Computed values

Q: What does HSE06 give for NbFePt2 [P4/mmm] (on the lattice of NbZnPt2)?
A: The net magnetization is 0.49 μB/atom.